DFT results

At the hybrid DFT (HSE06) level, AgCd2AlS4 (I-42m) shows a computed least direct gap of 2.53 eV.

According to DFT (r2SCAN), Co2CuGe2 (Pmma) has a formation energy of -0.06 eV per atom.

At the DFT (r2SCAN) level, KPaAs2 (R-3m) shows a shear strain at the peak stress of 15 % and an ideal shear strength of the (001) planes along a of 1.85 GPa.

At the hybrid DFT (HSE06) level, LuP3O9 (Cc) shows a computed least direct gap of 7.72 eV.

At the DFT (r2SCAN) level, a (21-31)-oriented surface of YNi4Ga6 (P-6m2) (nonmagnetic calculation) shows a surface energy of 1.44 J/m².

According to hybrid DFT (HSE06), LiCaAsO4 (Cmcm) has a computed least direct gap of 5.60 eV and a computed band gap with spin-orbit coupling of 5.60 eV.

According to GW (G0W0 from HSE06), HgGa2Se3 (Pmma) (start: HSE06) has a computed band gap of 1.19 eV.

At the DFT (r2SCAN) level, Sc6IrO12 (R-3) (remark: the magnetic order is undecided) shows a largest atomic moment of 1.20 μB, a magnetisation of 0.16 T and a lead of parallel spins over the best other order of -5 meV per magnetic atom.